According to ωB97X-D3(BJ), the gas-phase ligand exchange Sn(N(CH$_{3}$)$_{2}$)4 + SiH$_{2}$Cl$_{2}$ → Sn(N(CH$_{3}$)$_{2}$)3Cl + SiH$_{2}$ClN(CH$_{3}$)$_{2}$ has a Sn–Cl internuclear separation for the new bond in the first-listed product of 2.35 Å, a Mayer bond index for the Sn-Cl bond formed in the first product of 0.95, a Sn Hirshfeld charge (first product) of 0.64 e, a new Si–N bond length in the second product of 1.70 Å, a Mayer bond index for the Si-N bond formed in the second product of 1.21 and a Si Hirshfeld charge (product 2) of 0.36 e. According to ωB97X-D3(BJ), gas-phase protolytic ligand exchange between SnCl$_{4}$ and CH$_{3}$C(O)OH forming Sn(CH$_{3}$C(O)O)Cl$_{3}$ and HCl has an internuclear separation of the reacting Sn–Cl bond in the first reactant of 2.28 Å, a Sn-Cl Mayer BO (reacting bond, reactant 1) of 1.04, a Hirshfeld partial charge on the Sn atom of the first reactant of 0.56 e, a length of the hydrogen–oxygen bond that reacts in the second reactant of 0.97 Å and a BO_Mayer(H–O) of the reacting bond in reactant 2 of 0.95.